Within PBEsol + Boltzmann transport, Al-terminated θ-CuAl2(110) with one adsorbed H atom per cell (cut with its top layer 1.35 Å above the next (Al) layer, termination variant 1, 163 Å² surface cell) (remark: the same calculation in r2SCAN missed its lab check on pure metals) is found to have a diffuse scattering fraction 1 - p (0 for specular scattering) of 0.427, a surface-scattering contribution to the resistivity–thickness product per surface, thick-film limit, averaged over current directions of 5.34 μΩ cm nm, a dρ/d(1/t) per surface in the thick-film limit, J ∥ [001] of 4.42 μΩ cm nm, a dρ/d(1/t) per surface in the thick-film limit, J ∥ [1-10] of 6.27 μΩ cm nm, a diffuse scattering cross-section per defect, σ_diff of 8.3 Å² and a resistivity-thickness product increment from surface defects, per unit areal density (1 nm⁻²), referenced to the clean surface of 1.04 μΩ cm nm.
D019 Al3Y(0001) with 8.0 O atoms per nm², deposited at random and annealed (mean of 2 samples, 137 Å² surface cell) was studied in r²SCAN + Boltzmann transport (remark: this method missed its lab check on pure metals), where its diffuse scattering fraction 1 - p (0 for specular scattering) equals 0.706 and its resistivity increase due to surface scattering times film thickness, per surface, for thick films equals 42.34 μΩ cm nm.
Within r²SCAN + Boltzmann transport, fcc Cu(110) roughened by a compact island of about half a monolayer of its own atoms (108 Å² surface cell) (remark: this method missed its lab check) is found to have a diffuse scattering fraction 1 - p (0 for specular scattering) of 0.329, a surface-scattering contribution to the resistivity–thickness product per surface, thick-film limit, averaged over current directions of 4.33 μΩ cm nm, a dρ/d(1/t) per surface in the thick-film limit, J ∥ [1-10] of 3.03 μΩ cm nm and a dρ/d(1/t) per surface in the thick-film limit, J ∥ [001] of 5.63 μΩ cm nm.
Si-terminated C54 TiSi2(010) with a flat, clean surface (cut with its top layer 0.72 Å above the next (Ti) layer, primitive surface cell, with a the shortest axis and c the longest) was studied in r²SCAN + Boltzmann transport (remark: this method missed its lab check on pure metals; the bare face reconstructs in a wider cell), where its diffuse scattering fraction 1 - p (0 for specular scattering) equals 0.258, its surface-scattering contribution to the resistivity–thickness product per surface, thick-film limit, averaged over current directions equals 4.99 μΩ cm nm, its dρ/d(1/t) per surface in the thick-film limit, J ∥ [100] equals 1.72 μΩ cm nm, its dρ/d(1/t) per surface in the thick-film limit, J ∥ [001] equals 8.28 μΩ cm nm, its unrelaxed 1 − p, with p the Fuchs specularity parameter (0 for specular reflection) equals 0.181 and its thickness-normalized surface resistivity contribution, Δρ·t per surface, thick film, hypothetical perfectly diffuse surface equals 19.35 μΩ cm nm.